| Crystal | Space group | Case | Theory | Density of states within about 0.4 eV of the Fermi level [states/eV per atom] |
|---|---|---|---|---|
| Ca2Zn3 | Immm | Al substitutional on Zn (site 1 of 2), 4.76% Al | DFT-HSE06 | 0.449 |